Within TM, TiNbWAg [Pmmm] (on the lattice of TiNbWRu) is found to have an electronic DOS in a window of about ±0.2 eV centered on the Fermi energy of 0.834 states/eV per atom and a ⟨vF⟩ of 3.911 10⁵ m/s.

L12 TiCo3 [Pm-3m] (+1.5% biaxial strain in the (001) plane, other dimensions held) was studied in rSCAN (remark: doubtful), where its electronic DOS in a window of about ±0.2 eV centered on the Fermi energy equals 0.853 states/eV per atom, its ⟨vF⟩ equals 2.737 10⁵ m/s, its spin polarization around the Fermi energy equals -92.29 % and its largest on-site spin moment equals 1.360 μB.

ZrTaNb2N4 [Pmm2] was studied in vdW-DF3-opt1, where its electronic DOS in a window of about ±0.2 eV centered on the Fermi energy equals 0.357 states/eV per atom.

Within optB88-vdW, SrAg2GeP [I4mm] is found to have an electronic DOS in a window of about ±0.2 eV centered on the Fermi energy of 0.224 states/eV per atom.

Within HLE17, Mo4GeSn3 [P-6m2] is found to have an electronic DOS in a window of about ±0.2 eV centered on the Fermi energy of 0.758 states/eV per atom.

Within DFT-PBEsol, PtPdAg4 [Pmmm] is found to have an electronic DOS in a window of about ±0.2 eV centered on the Fermi energy of 0.310 states/eV per atom, a modulus of rigidity (Hill average) of 49.07 GPa, an aggregate Young's modulus Y (VRH) of 133.1 GPa, a Poisson's ratio (Voigt–Reuss–Hill average) of 0.357, a vL (polycrystal) of 4.155 km/s and a polycrystalline shear wave velocity of 1.961 km/s.

Within HSEsol+SOC, HfPtPd2 [P4/mmm] is found to have an electronic DOS in a window of about ±0.2 eV centered on the Fermi energy of 0.086 states/eV per atom.

Within TPSS, MgSc2Pd3 [P4/mmm] (+3.6% uniaxial strain along [110], other dimensions held) (remark: doubtful) is found to have an electronic DOS in a window of about ±0.2 eV centered on the Fermi energy of 0.507 states/eV per atom.

Within DFT-PBEsol, ZrMoGe4 [Cmmm] is found to have an electronic DOS in a window of about ±0.2 eV centered on the Fermi energy of 0.392 states/eV per atom, a direction-averaged Drude plasma frequency of 4.745 eV and a direction-averaged ρλ of 14.47 10⁻¹⁶ Ω m².

Within DFT (r2SCAN), YbNi2Si2 [I4/mmm] (+1.5% biaxial strain in the (100) plane) (remark: doubtful: two programs disagree under PBEsol) is found to have an electronic DOS in a window of about ±0.2 eV centered on the Fermi energy of 1.353 states/eV per atom.

InAl2 [C2/m] was studied in DFT (r2SCAN), where its electronic DOS in a window of about ±0.2 eV centered on the Fermi energy equals 0.404 states/eV per atom and its ⟨vF⟩ equals 12.28 10⁵ m/s.

Y2Co2Cu [Immm] was studied in AM05, where its electronic DOS in a window of about ±0.2 eV centered on the Fermi energy equals 0.915 states/eV per atom, its spin polarization around the Fermi energy equals -12.42 % and its largest on-site spin moment equals 0.195 μB.

NbRh2 [Cmcm] was studied in r²SCAN+rVV10, where its electronic DOS in a window of about ±0.2 eV centered on the Fermi energy equals 0.838 states/eV per atom.

Hf2VMo2 [R-3m] was studied in DFT (LDA), where its electronic DOS in a window of about ±0.2 eV centered on the Fermi energy equals 1.121 states/eV per atom.

CoCuAl2 [Cmme] (on the lattice of IrCuAl2) was studied in DFT (r2SCAN), where its electronic DOS in a window of about ±0.2 eV centered on the Fermi energy equals 0.117 states/eV per atom.

Within DFT-PBEsol, WZr2TiN2 [Amm2] is found to have an electronic DOS in a window of about ±0.2 eV centered on the Fermi energy of 0.573 states/eV per atom, a direction-averaged Drude plasma frequency of 3.445 eV and a direction-averaged ρλ of 14.35 10⁻¹⁶ Ω m².

Within hybrid DFT (HSE06), V2Ti2CN [Pm] is found to have an electronic DOS in a window of about ±0.2 eV centered on the Fermi energy of 0.343 states/eV per atom.

Within WC, gamma-TiCu [P4/nmm] (-1.2% biaxial strain in the (100) plane) is found to have an electronic DOS in a window of about ±0.2 eV centered on the Fermi energy of 0.615 states/eV per atom and a ⟨vF⟩ of 3.834 10⁵ m/s.

Ta3Se [Pm-3n] was studied in MS-PBEl, where its electronic DOS in a window of about ±0.2 eV centered on the Fermi energy equals 0.503 states/eV per atom.

Within hybrid DFT (HSE06), Ti3SnC [Pm-3m] is found to have an electronic DOS in a window of about ±0.2 eV centered on the Fermi energy of 0.601 states/eV per atom, an elastic stiffness constant C11 of 117.7 GPa, an elastic stiffness constant C12 of 191.9 GPa and an elastic stiffness constant C44 of 4.36 GPa.

Within DFT (LDA), CsKIn2Pb2 [P4mm] (remark: doubtful) is found to have an electronic DOS in a window of about ±0.2 eV centered on the Fermi energy of 0.172 states/eV per atom.

Within hybrid DFT (HSE06), GeZr3C3Sn [Amm2] is found to have an electronic DOS in a window of about ±0.2 eV centered on the Fermi energy of 0.292 states/eV per atom.

Al5N3P2 [R3m] was studied in hybrid DFT (HSE06), where its electronic DOS in a window of about ±0.2 eV centered on the Fermi energy equals 0.023 states/eV per atom.

Within HSE03+SOC, HfCuPd3Zn [R3m] (on the lattice of HfMn3CuZn) is found to have an electronic DOS in a window of about ±0.2 eV centered on the Fermi energy of 0.409 states/eV per atom.

Within mBEEF, MoW2AlN4 [P3m1] is found to have an electronic DOS in a window of about ±0.2 eV centered on the Fermi energy of 0.542 states/eV per atom.

Within SCAN+rVV10, ScTiCo4 [F-43m] (on the lattice of ScHfCo4) (remark: doubtful) is found to have an electronic DOS in a window of about ±0.2 eV centered on the Fermi energy of 0.724 states/eV per atom, a spin polarization around the Fermi energy of -11.53 % and a largest on-site spin moment of 1.294 μB.

Within HISS, FePd2Cu [P4/mmm] (+1.5% uniaxial strain along [001], other dimensions held) (remark: doubtful: it relaxed to a cell whose proportions differ from the given one's by over 8%) is found to have an electronic DOS in a window of about ±0.2 eV centered on the Fermi energy of 0.201 states/eV per atom, a spin polarization around the Fermi energy of -9.46 %, a largest on-site spin moment of 3.642 μB and a stress along the uniaxial loading direction (positive for tension) of 4.260 GPa.

NiAs-type VP (started as NiAs type) was studied in DFT (r2SCAN), where its electronic DOS in a window of about ±0.2 eV centered on the Fermi energy equals 0.620 states/eV per atom, its unscreened plasma energy in the basal plane equals 2.981 eV, its direction-averaged ρλ equals 14.59 10⁻¹⁶ Ω m², its basal-plane ρλ equals 16.17 10⁻¹⁶ Ω m² and its bulk resistivity × MFP, c direction equals 12.21 10⁻¹⁶ Ω m².

Hf2TiS2Se4 [P3m1] (-3% biaxial strain in the (0001) plane) was studied in DFT-PBEsol, where its electronic DOS in a window of about ±0.2 eV centered on the Fermi energy equals 0.183 states/eV per atom.

CaScLi2Ga2 [P-3m1] (+4.5% biaxial strain in the (0001) plane, other dimensions held) was studied in DFT-PBEsol, where its electronic DOS in a window of about ±0.2 eV centered on the Fermi energy equals 0.670 states/eV per atom, its E(ε) − E(0) equals 28.19 meV per atom and its average in-plane normal stress (+ tensile, − compressive) equals 4.471 GPa.

Within HSE12s, body-centered cubic Ta is found to have an electronic DOS in a window of about ±0.2 eV centered on the Fermi energy of 1.101 states/eV per atom and a ⟨vF⟩ of 6.844 10⁵ m/s.

Within hybrid DFT (HSE06), HfCoP [P-6m2] is found to have an electronic DOS in a window of about ±0.2 eV centered on the Fermi energy of 0.359 states/eV per atom, a ⟨vF⟩ of 5.554 10⁵ m/s, a modulus of rigidity (Hill average) of 90.89 GPa, an aggregate Young's modulus Y (VRH) of 237.8 GPa, an elastic stiffness constant C11 of 366.0 GPa and an elastic stiffness constant C12 of 205.1 GPa.